First-principles data

r2SCAN+rVV10 gives Fm3̄m Al(111)/Pm3̄m ScAl₃(100), lattice match 4 a work per unit area to separate the interface into two free surfaces of 2.06 J/m², a smallest cross-interface atomic separation of 2.62 Å and a work function difference (Al minus ScAl₃) of 0.332 eV.
HSE06 + spin-orbit coupling predicts that In0.1875Al0.8125As/In0.1875Al0.8125P on GaAs(001) has a CBO (In₀.₁₈₇₅Al₀.₈₁₂₅P relative to In₀.₁₈₇₅Al₀.₈₁₂₅As) of -0.299 eV, a VBO (In₀.₁₈₇₅Al₀.₈₁₂₅As relative to In₀.₁₈₇₅Al₀.₈₁₂₅P) of 0.489 eV, a theoretical energy gap of In₀.₁₈₇₅Al₀.₈₁₂₅As of 1.85 eV and a theoretical energy gap of In₀.₁₈₇₅Al₀.₈₁₂₅P of 2.04 eV.
r2SCAN+rVV10 with HSE06 band edges gives the I4̄2m Cu₂HgSiTe₄(001)/Fd3̄m Si(100) heterojunction a VBO (Cu₂HgSiTe₄ relative to Si) of 0.0327 eV and a CBO (Cu₂HgSiTe₄ relative to Si) of -0.389 eV.
r2SCAN+rVV10 with HSE06 band edges gives F-43m CdTe(100) on I-42m Ag2BaGeS4(001), fit 2 a VBO (CdTe relative to Ag₂BaGeS₄) of 0.101 eV and a CBO (CdTe relative to Ag₂BaGeS₄) of -0.234 eV.
r2SCAN+rVV10 gives C2/m CuAl(10-1) on C2/c Y2SiO5(11-1) (remark: this method failed a lab check: work of separation) a work per unit area to separate the interface into two free surfaces of 1.54 J/m².
r2SCAN+rVV10 with HSE06 band edges predicts that the I4̄2m Cu₂ZnGeS₄(001)/Pca2₁ HfO₂(100) heterojunction has a VBO (Cu₂ZnGeS₄ relative to HfO₂) of 3.51 eV and a CBO (Cu₂ZnGeS₄ relative to HfO₂) of -0.874 eV.
HSE06 with r2SCAN's spin-orbit shift predicts that the W₀.₂₅Mo₀.₇₅Se₂/PtSSe vdW heterojunction has a theoretical energy gap of PtSSe of 2.11 eV and a theoretical energy gap of W0.25Mo0.75Se2 of 1.78 eV.
HSE06 + spin-orbit coupling gives the Hg₀.₂₅Zn₀.₇₅Se₀.₆₂₅Te₀.₃₇₅/CdSe interface, strained to GaSb (110) a CBO (CdSe relative to Hg₀.₂₅Zn₀.₇₅Se₀.₆₂₅Te₀.₃₇₅) of -0.0864 eV, a VBO (Hg₀.₂₅Zn₀.₇₅Se₀.₆₂₅Te₀.₃₇₅ relative to CdSe) of 0.600 eV, a theoretical energy gap of Hg₀.₂₅Zn₀.₇₅Se₀.₆₂₅Te₀.₃₇₅ of 0.876 eV and a theoretical energy gap of CdSe of 1.39 eV.
r2SCAN+rVV10 predicts that Fm-3m ScS(100) on P-1 HfZrO4(001) [baddeleyite (001)] has a smallest cross-interface atomic separation of 2.06 Å and an interfacial dipole energy of -0.521 eV.
HSE06 with r2SCAN's spin-orbit shift gives the ZrSe₃/phosphorene vdW heterojunction a theoretical energy gap of phosphorene of 1.55 eV and a theoretical energy gap of ZrSe₃ of 1.22 eV.
HSE06 + spin-orbit coupling gives Zn0.5625Cd0.4375Se/Zn0.4375Cd0.5Mg0.0625Se on Zn0.625Cd0.375Se(001) a CBO (Zn₀.₄₃₇₅Cd₀.₅Mg₀.₀₆₂₅Se relative to Zn₀.₅₆₂₅Cd₀.₄₃₇₅Se) of -0.0300 eV, a VBO (Zn₀.₅₆₂₅Cd₀.₄₃₇₅Se relative to Zn₀.₄₃₇₅Cd₀.₅Mg₀.₀₆₂₅Se) of 0.0329 eV, a theoretical energy gap of Zn₀.₅₆₂₅Cd₀.₄₃₇₅Se of 1.80 eV and a theoretical energy gap of Zn₀.₄₃₇₅Cd₀.₅Mg₀.₀₆₂₅Se of 1.80 eV.
a dielectric-dependent hybrid + spin-orbit coupling predicts that the β-Al₁.₂₅In₀.₂₅Ga₀.₅O₃/β-Al₁.₅In₀.₂₅Ga₀.₂₅O₃ interface, strained to β-Ga₂O₃ (001) has a CBO (β-Al₁.₅In₀.₂₅Ga₀.₂₅O₃ relative to β-Al₁.₂₅In₀.₂₅Ga₀.₅O₃) of 0.205 eV, a theoretical energy gap of β-Al₁.₂₅In₀.₂₅Ga₀.₅O₃ of 5.92 eV and a theoretical energy gap of β-Al₁.₅In₀.₂₅Ga₀.₂₅O₃ of 6.21 eV.
r²SCAN predicts that Zn3Al2Te6 in R3 has a calculated density of 5.04 g cm⁻³, an energy above the convex hull of competing phases of 18 meV atom⁻¹ and an atomisation energy per atom of 2.85 eV/atom.
a dielectric-dependent hybrid + spin-orbit coupling gives the KTaO₃/SrTiO₃ interface, strained to KTaO₃ (001) (remark: this method failed a lab check: barrier for electrons) a CBO (SrTiO₃ relative to KTaO₃) of -0.00169 eV.
r2SCAN+rVV10 predicts that Fm3̄m PbSe(100)/P4̄m2 AlInP₂(100) [zincblende (110)] has a work per unit area to separate the interface into two free surfaces of 0.704 J/m², a smallest cross-interface atomic separation of 2.41 Å and an interfacial dipole energy of -0.718 eV.
r2SCAN+rVV10 predicts that Pnnm NiSb₂(010)/P3̄m1 Sb₂Te(0001), lattice match 2 has a work per unit area to separate the interface into two free surfaces of 0.539 J/m², a smallest cross-interface atomic separation of 2.83 Å and a work function difference (NiSb₂ minus Sb₂Te) of 0.324 eV.
r2SCAN+rVV10 with HSE06 band edges predicts that the Fm3̄m RbF(100)/Fd3̄m Si(110) heterojunction, lattice match 4 has a VBO (RbF relative to Si) of -4.48 eV and a CBO (RbF relative to Si) of 2.15 eV.
r2SCAN+rVV10 gives P6₃/mmc Ta₂GaC(0001)/P2₁/c La₂SiO₅(010) (remark: this method failed a lab check: work of separation) a work per unit area to separate the interface into two free surfaces of 1.30 J/m².
r2SCAN with HSE06 band edges gives Nb₃Fe in contact with amorphous SiO₂ (remark: a learned potential made the glass; doubtful) a Schottky barrier height for holes of 5.27 eV.
r2SCAN+rVV10 gives P6₃/mmc WS₂(0001)/P6₃/mmc MoSe₂(0001) a work per unit area to separate the interface into two free surfaces of 0.356 J/m², a smallest cross-interface atomic separation of 3.67 Å and an interfacial dipole energy of 0.0383 eV.
r2SCAN+rVV10 with HSE06 band edges predicts that R3̄m NaHoS₂(0001) contacted by P6₃/mmc Ru(0001) (remark: this method failed a lab check: a barrier's change between two metals on one substrate; 4f levels left out) has a Schottky barrier height for electrons of 2.69 eV and a Schottky barrier height for holes of 0.417 eV.
r2SCAN+rVV10 with HSE06 band edges predicts that Zr-terminated CaZrO₃(010) covered by NiAl(110) has a Schottky barrier height for electrons of 2.09 eV.
r2SCAN+rVV10 with HSE06 band edges gives P21/m PbTi3O7(001) on R-3m AgScO2(0001) a VBO (PbTi₃O₇ relative to AgScO₂) of -0.795 eV and a CBO (PbTi₃O₇ relative to AgScO₂) of -1.03 eV.
r2SCAN+rVV10 predicts that Pm3̄m CoGa(110)/F4̄3m BP(110) has a smallest cross-interface atomic separation of 2.13 Å and an interfacial dipole energy of -0.239 eV.